{"compound": "Ru2VO6", "space_group": "C2/c", "method": "PBE+U", "highest spin magnetic moment among all atomic sites [μB]": 1.520}
{"compound": "Ti2Cl3I3", "space_group": "Pm", "system": "+2.25% uniaxial strain along [010]", "method": "r²SCAN+rVV10", "highest spin magnetic moment among all atomic sites [μB]": 0.033}